DFT results

## amorphous InGaZnO4 (cooled at 270 K/ps), O atom (neighbours Zn at 1.92 Å (which has 4 O), Ga at 1.99 Å (5 O), In at 2.05 Å (4 O), Zn at 2.14 Å (5 O); 1.76 Å from the defect) at an O vacancy (charge +2; the missing O was bonded to 2 In and 2 Zn; nearest metals Zn at 1.6 Å, Zn at 1.9 Å, In at 2.5 Å, In at 2.6 Å and Ga at 3.0 Å)
HSE06 on r2SCAN geometries results
remark: such values missed their lab check; a learned potential made the glass; includes a lasting rearrangement of the glass
quadrupole coupling C_Q of ¹⁷O: -2.60 MHz
field-gradient asymmetry η: 0.38